Simulation summary

Task: estimate the PBEsol+D3 result for HgCs2Te2 (space group Ibam, no. 72) (remark: doubtful).
Answer: hole mass (harmonic mean over directions) 1.005 m_e

Q: What does TASK give for Zn3CdSSe2Te (space group Pm)?
A: The hole mass (harmonic mean over directions) is 0.331 m_e.